Computed values

We ran ωB97M-V//ωB97X-D3(BJ) on the gas-phase ion-pair formation e⁻ + P(iPr)Cl2 → P(iPr)Cl⁺ + Cl⁻ + e⁻ (remark: not checked against measurements) and found that its thermodynamic threshold energy at 0 K is 7.72 eV.
We ran DFT-HSE06 on amorphous indium gallium oxide (In:Ga = 2:1 in atomic ratio) with interstitial oxygen (mean over 3 sites with 1 In + 2 Ga around the defect's anion, Fermi level at the conduction band minimum, against ½O2) (remark: a learned potential made the glass; not checked against measurements, and a related check on crystals missed) and found that its energy of formation for charge state -2 is -0.31 eV.